Simulation summary

According to DD-RSH-CAM + a hydrogenic model with r2SCAN's band mass, Na on Sb's site in rhombohedral Sb2Te3 (R-3m) (remark: an unsure finite-size correction; spin-orbit coupling matters here, and is left out; this method missed its lab check) has an ε(0/−1) − Ev of 0.00 eV, an Ec − ε(0/−1) of 0.28 eV, an ε(−1/−2) − Ev of 0.00 eV and an Ec − ε(−1/−2) of 0.28 eV.
According to rev-vdW-DF2//r2SCAN+rVV10, the reaction RuO4 → RuO3* + O* at a full inhibitor layer of diethyl sulfide (bound by Et2S → C4H9S* + ½ H2; 2.7 per nm²) on Cu (111), bare (cell footprint 1.48 nm²) (remark: not checked against measurements; the inhibitors move aside, over an unknown barrier) has a ΔE_rxn (separated reactants → adsorbed products) of -2.06 eV.
According to ωB97X-D3(BJ) (ωB97X-V for some structures), the gas-phase reaction MoCl5 + cyclo[CH2SiH2CH2SiH2] → Mo(CH2SiH2CH2SiH2Cl)Cl4 (second reactant: a molecular model of a carbosilane ring of two Si; surface modeled: a low-k organosilicate) has a molar activation entropy from infinitely separated reactants along the doublet reaction path at 1 bar and 298 K of -186.0 J/(mol K) and a zero-point energy of the doublet transition state relative to the separated reactants of 3.7 kJ mol⁻¹.
At the ωB97M-V//ωB97X-D3(BJ) level, the gas-phase dissociation ZrCl2(OiPr)⁻ → ZrCl(OiPr)⁻ + Cl (remark: not checked against measurements) shows a dissociation energy at 0 K of 5.24 eV.